Calculations on Ba8Pt3Au2 (space group C2/m) with r2SCAN yield a mean Bader charge (Ba) of 1.05 e, a mean Bader charge (Pt) of -1.75 e and a mean Bader charge (Au) of -1.59 e.
Calculations on BaLaAu₃ (space group No. 63) with r2SCAN yield a mean Bader charge (Ba) of 1.35 e, a mean Bader charge (La) of 1.57 e and a mean Bader charge (Au) of -0.97 e.
With r2SCAN+rVV10, we obtain for La₆Bi₃TeSe₂ (space group No. 12) a mean Bader charge (La) of 1.54 e, a mean Bader charge (Bi) of -1.61 e, a mean Bader charge (Te) of -1.41 e and a mean Bader charge (Se) of -1.50 e.
Calculations on Ti3NiIr2GaAl2 (space group Amm2) with r2SCAN yield a mean Bader charge (Ti) of 1.47 e, a mean Bader charge (Ni) of -2.35 e, a mean Bader charge (Ir) of -2.60 e, a mean Bader charge (Ga) of -0.08 e and a mean Bader charge (Al) of 1.61 e.
Calculations on C6H2O2N2Cl2 (space group P-1) with r2SCAN+rVV10 yield a mean Bader charge (C) of 0.24 e, a mean Bader charge (H) of 0.11 e, a mean Bader charge (O) of -0.40 e, a mean Bader charge (N) of -0.25 e and a mean Bader charge (Cl) of -0.18 e.
Calculations on Li5AtCl4 (space group P3m1) with r2SCAN yield a mean Bader charge (Li) of 0.90 e, a mean Bader charge (At) of -0.86 e and a mean Bader charge (Cl) of -0.91 e.
With r2SCAN+U+rVV10, we obtain for Tl₃CuBr₉ (space group No. 9) a mean Bader charge (Tl) of 0.96 e, a mean Bader charge (Cu) of 0.81 e and a mean Bader charge (Br) of -0.41 e.
With r2SCAN, we obtain for Cr₂Ru₃Rh₄ (space group No. 2) a mean Bader charge (Cr) of 0.85 e, a mean Bader charge (Ru) of -0.13 e and a mean Bader charge (Rh) of -0.33 e.
With r2SCAN, we obtain for MgRh₄Ir₃ (space group No. 12) a mean Bader charge (Mg) of 1.63 e, a mean Bader charge (Rh) of -0.12 e and a mean Bader charge (Ir) of -0.38 e.
Calculations on Sr4RhAg (space group C2/c) with r2SCAN yield a mean Bader charge (Sr) of 1.05 e, a mean Bader charge (Rh) of -2.17 e and a mean Bader charge (Ag) of -2.04 e.
With r2SCAN, we obtain for Ag₆PdF₁₂ (space group No. 148) a mean Bader charge (Ag) of 1.01 e, a mean Bader charge (Pd) of 1.76 e and a mean Bader charge (F) of -0.65 e.
Calculations on TiP₂O₇ (space group No. 14) with r2SCAN yield a mean Bader charge (Ti) of 2.49 e, a mean Bader charge (P) of 3.91 e and a mean Bader charge (O) of -1.47 e.